Computed values

gas-phase ion-pair formation e⁻ + Hf(MeCp)Me(OMe) → HfMe(OMe)⁺ + MeCp⁻ + e⁻; PBE0-D3(BJ)//ωB97X-D3(BJ) (remark: not checked against measurements); thermochemical reaction threshold ΔE(0 K): 8.91 eV
loss of Cl⁻ from GaCl2(PH3) on gas-phase electron attachment to leave neutral GaCl(PH3); CCSD(T)//ωB97X-D3(BJ) (remark: not checked against measurements); thermochemical reaction threshold ΔE(0 K): -1.25 eV
gas-phase dissociative ionization e⁻ + NiCp(allyl) → NiCp + allyl⁺ + 2 e⁻; B2GP-PLYP-D3(BJ)//ωB97X-D3(BJ) (remark: not checked against measurements); thermochemical reaction threshold ΔE(0 K): 11.33 eV
gas-phase ion-pair dissociation e⁻ + CoF(NH2) → Co(NH2)⁺ + F⁻ + e⁻; B2GP-PLYP-D3(BJ)//ωB97X-D3(BJ) (remark: not checked against measurements); thermochemical reaction threshold ΔE(0 K): 9.40 eV
gas-phase ion-pair formation e⁻ + ZnCl2(SMe2) → ZnCl(SMe2)⁺ + Cl⁻ + e⁻; r²SCAN-D4//ωB97X-D3(BJ) (remark: not checked against measurements); thermochemical reaction threshold ΔE(0 K): 7.02 eV
the gas-phase dissociative electron attachment e⁻ + SiH2(vinyl) → SiH(vinyl)⁻ + H; ωB97M-V//ωB97X-D3(BJ) (remark: not checked against measurements); thermochemical reaction threshold ΔE(0 K): 1.81 eV
gas-phase ion-pair dissociation e⁻ + RhClBr → RhBr⁺ + Cl⁻ + e⁻; PBE0-D3(BJ)//ωB97X-D3(BJ) (remark: not checked against measurements); thermochemical reaction threshold ΔE(0 K): 8.28 eV
gas-phase ion-pair dissociation e⁻ + PdOCl → PdCl⁺ + O⁻ + e⁻; ωB97M-V//ωB97X-D3(BJ) (remark: not checked against measurements; unsure, as CCSD(T) disagrees); thermochemical reaction threshold ΔE(0 K): 10.53 eV